Computed values

Al₃Co₄Ge (space group #123); r2SCAN meta-GGA; computed bandgap energy: 0.00 eV
In2Ga2AlSb5 (space group R3m); HSE06 hybrid DFT; computed bandgap energy: 0.31 eV
AlSnTe3 (space group P-31m), -2% biaxial strain in the (0001) plane; LMBJ; computed bandgap energy: 0.98 eV
InScLaN₃ (space group #44); HSE06 hybrid DFT; computed bandgap energy: 1.10 eV
PtPdSb₂ (space group #164); r2SCAN+SOC; computed bandgap energy: 0.00 eV
Cd4SSeTe2 (space group Cm); HSE06 hybrid DFT; computed bandgap energy: 0.96 eV
SnSrP₂O₈ (space group #147); HSE06 hybrid DFT; computed bandgap energy: 5.90 eV; vs experiment: SnSrP2O8 (phase not stated): optical gap = 3.76 eV (UV absorption edge, UV-Vis absorption)
CoLaBaO₄ (space group #107); HSE06 hybrid DFT (remark: doubtful: it relaxed to a cell whose proportions differ from the given one's by over 8%); computed bandgap energy: 0.00 eV